DFT results

When K5AuO2Te (P4/mmm) is calculated with MACE-MPA-0+D3(BJ) (machine-learned potential), the frequency of the lowest Γ-point optical mode (negative values denote imaginary frequencies) is 61.34 cm-1.